First-principles data

formula  method  remark  Eth (thermochemical, 0 K) [eV]
DEA reaction of an isolated Mo(OH) molecule yielding Mo⁻ and neutral OH  B2GP-PLYP-D3(BJ)//ωB97X-D3(BJ)  not checked against measurements  3.08
gas-phase dissociative electron attachment e⁻ + Si(GeH3)(OMe)3 → Si(GeH3)(OMe)2 + OCH3⁻  r²SCAN-D4//ωB97X-D3(BJ)  not checked against measurements  3.32